Q: What does r2SCAN meta-GGA give for Ba2ZnSi2SO6 in P1, #1 (far pair)?
A: The binding energy Eb of the defect pair (negative for attraction) is 0.457 eV.

Task: estimate the HISS result for the (110) surface of Co2Pt in I4/mmm (5.6 Å film).
Answer: theoretical energy band gap 0.00 eV

Task: estimate the PBEsol+D3(BJ) result for Cd2Sn2P3As in C2.
Answer: theoretical energy band gap 0.16 eV

Task: estimate the PET-OMat-S (machine-learned potential) result for Ti2Nb2C3 in C2/m.
Answer: V/N 12.1 A^3/atom

Q: What does r2SCAN meta-GGA give for the (10-10) surface of BaIrGa2 in P63/mmc (3.7 Å film)?
A: The surface energy σ is 1.04 J m-2.

Task: estimate the DFT (PBEsol) result for Zn-site Li (LiZn) in Cu3Zn in I4/mmm, #139 (1 in 9).
Answer: substitution energy 0.20 eV

Task: estimate the r2SCAN meta-GGA result for the (1 1 0) surface of WRu2Ga in P4/mmm, #123 (4.2 Å film).
Answer: work function φ 4.91 eV

Task: estimate the r2SCAN+D3(BJ)-ATM result for orthorhombic perovskite YGaO3.
Answer: heat of formation -3.05 eV/atom

Q: What does HISS give for Pb-site Ga (GaPb) in BaPbHf2O6 in Amm2, #38 (1 in 4)?
A: The theoretical largest gap near EF is 2.518 eV, the theoretical E_gap (HOMO-LUMO) is 2.518 eV, the net spin magnetic moment per cell is 1 μB and the highest spin magnetic moment among all atomic sites is 0.228 μB.

Q: What does DFT-LDA give for the (1 1 0) surface of Ru3Pt5 in P4/mmm, #123 (9.6 Å film) (remark: doubtful)?
A: The density of states N(E) averaged over approximately EF ± 0.2 eV is 1.421 states/eV per atom.

Q: What does N12 give for the (0 1 0) surface of Co6Ga5Al in Cmmm, #65 (6.0 Å film) (remark: doubtful: it includes the strain energy of another functional's geometry)?
A: The surface energy σ is 1.88 J m-2.

Task: estimate the DFT (PBEsol) result for S-site Bi (BiS) in stannite Ag2CdSnS4 (1 in 16) (remark: doubtful).
Answer: net spin magnetic moment per cell 0.407 μB and highest spin magnetic moment among all atomic sites 0.097 μB

Q: What does r2SCAN+D3(BJ) give for Cs2CaI4 in I4/mmm?
A: The hole effective mass (harmonic mean over directions) is 1.751 m₀.

Task: estimate the HSE06 hybrid DFT result for Cd-site Ga (GaCd) in CdCN2 (cadmium carbodiimide) in R-3m, #166 (12.5% Ga).
Answer: theoretical largest gap near EF 2.741 eV and theoretical E_gap (HOMO-LUMO) 0.000 eV

Task: estimate the DFT (PBEsol) result for the (1 0 0) surface of Y8Al in I4/mmm, #139 (10.4 Å film).
Answer: work function φ 3.03 eV

Task: estimate the PET-OMat-S (machine-learned potential) result for a neutral Cs antisite on the K site (CsK) in Cs3KS2 in P-4m2, #115 (24-atom cell, from the pure elements).
Answer: energy of formation -0.04 eV

Task: estimate the BLYP result for Ca2SiS4 (calcium thiosilicate) in Fddd, #70.
Answer: theoretical Eg (direct) 2.813 eV

Q: What does vdW-DF3-opt1 give for Ba-site Rb (RbBa) in rock-salt baria in Fm-3m, #225 (1 in 27)?
A: The substitution energy is 3.35 eV.

Task: estimate the DFT-LDA result for a neutral O interstitial defect (O(i)) in InAl2AsSb2 in P1, #1 (48-atom cell, from the pure elements) (remark: doubtful: it includes the strain energy of another functional's geometry).
Answer: energy of formation -2.54 eV

Task: estimate the r2SCAN meta-GGA result for the (100) surface of Ag4Zn2Ga5 in C2/m (9.5 Å film).
Answer: surface energy σ 0.54 J m-2

Q: What does rVV10 give for a sheet of AgGeSeS2 in C2/m (2 layers)?
A: The work function φ is 5.70 eV.

Task: estimate the r2SCAN meta-GGA result for RuCo2GeSi2 in P4mm, #99 (remark: doubtful).
Answer: heat of formation -0.27 eV/atom

Task: estimate the BLYP result for Nb3IrPt2 in P4/mmm, #123 (remark: doubtful: it includes the strain energy of another functional's geometry).
Answer: heat of formation -0.58 eV/atom

Task: estimate the MS-B86bl result for a neutral Se-on-S antisite (site 1 of 4) in Sn4S6SeTe in Cm (24-atom cell, from the pure elements) (remark: doubtful: it includes the strain energy of another functional's geometry).
Answer: energy of formation 0.04 eV

Q: What does DFT (PBEsol) give for a neutral Pt vacancy defect (VPt) (12-fold site) in Pt5InGe in P4/mmm, #123 (28-atom cell)?
A: The density of states N(E) averaged over approximately EF ± 0.4 eV is 0.426 states/eV per atom.

Q: What does r2SCAN+D3(BJ) give for Cu-site Sc (ScCu) in CuC2N3 (copper(I) dicyanamide) in Cmcm, #63 (16.7% Sc)?
A: The theoretical largest gap near EF is 0.998 eV and the theoretical E_gap (HOMO-LUMO) is 0.021 eV.

Q: What does PBEsol+U give for Gd2Nb2PO7 in P1 (middle pair)?
A: The net spin magnetic moment per cell is 28 μB and the highest spin magnetic moment among all atomic sites is 6.853 μB.

Q: What does r2SCAN+rVV10 give for a neutral Te vacancy (4-fold site) in NiAuTe4 in P2/m (24-atom cell, from the pure elements)?
A: The energy of formation is 0.83 eV.

Q: What does DFT (PBEsol) give for S-site Se (SeS) in Mg3CdS4 in P-43m, #215 (1 in 16)?
A: The substitution energy is 0.39 eV.

Q: What does PET-OMat-S (machine-learned potential) give for Ti2Co3NiGe4 in C222, #21?
A: The heat of formation is -0.29 eV/atom.

Task: estimate the HSE03 result for InSeO3F in P2_1/m, #11.
Answer: theoretical Eg (direct) 5.018 eV and hole effective mass (harmonic mean over directions) 1.532 m₀

Q: What does r2SCAN+SOC give for Ta substituting for Nb (8-fold site) in Ti2Nb5Mo in I4/mmm (10% Ta)?
A: The density of states N(E) averaged over approximately EF ± 0.4 eV is 1.395 states/eV per atom.